Simulation summary

Formula & Symmetry & System & Method & Remark & Result & lab value \\
\hline
Y2Lu2O & P4/mmm, no. 123 & - & DFT-PBEsol & - & electron-phonon resistivity at 300 K 53.0 μΩ·cm & - \\
ordered Hg0.2Zn0.8S & I-4m2, no. 119 & - & DFT-PBEsol & doubtful & ε_∞ (isotropic average) 6.855; long-wavelength index of refraction (isotropic average) 2.618 & - \\
IrClBr3 & Cc & - & DFT-r2SCAN & - & net magnetization 0.20 μB/atom & - \\
CsMgBeCl5 & P1, no. 1 & - & DFT-r2SCAN & - & volume 28.7 Å³/atom & - \\
In3Sc2Au2Zn & P-4m2, no. 115 & on the lattice of Mg3Sc2Au2Zn & optB86b-vdW & - & electronic density of states near the Fermi level (within about 0.2 eV) 0.480 states/eV per atom & - \\
cubic perovskite BaCrO3 & - & - & DFT-r2SCAN & not the ground state & net magnetization 0.40 μB/atom & - \\
Co & Pm-3n, no. 223 & - & DFT-PBEsol & - & net magnetization 1.66 μB/atom & Co (P63/mmc): saturation moment per atom 1.72 μB (bulk) \\
Mo & Im-3m, no. 229 & +1% uniaxial strain along [110], other dimensions held & DFT-PBEsol & - & electron-phonon resistivity at 300 K 5.5 μΩ·cm & unstrained Mo (Im-3m): resistivity 5.2 μΩ cm (bulk) \\